First-principles data

At the GGA-PBEsol level, beta-Y2Si2O7 [C2/m] (-1% biaxial strain in the (100) plane) shows a strain energy of 1.588 meV/atom and an average in-plane normal stress (+ tensile, − compressive) of -1.891 GPa.
According to SevenNet-0 (machine-learned potential), HfMoNi [Imma] ((001) in-plane biaxial strain of -1.5%, no out-of-plane cell relaxation) has a strain energy of 8.926 meV/atom and an average in-plane normal stress (+ tensile, − compressive) of -6.092 GPa.